First-principles data

optB88-vdW//rev-vdW-DF2 predicts that N2H4 adsorbed on Ru(0001) precovered with 1.9 (Cp) per nm² (1.59 nm² cell) (remark: the same calculation in rev-vdW-DF2 missed its lab check on clean surfaces; the clean surface's cell may differ in width) has a change in adsorbate binding energy from the clean surface (positive = weakened, negative = strengthened) of 0.45 eV.
rev-vdW-DF2 gives MoBr4 adsorbed on Mo(110) precovered with 5.3 I per nm² (1.12 nm² cell) (remark: this method missed its lab check on clean surfaces; the layer rearranges into a higher form than its reference, and a lower one may exist; an adsorbed state may be short-lived; it may split as it lands) a change in adsorbate binding energy from the clean surface (positive = weakened, negative = strengthened) of 3.18 eV.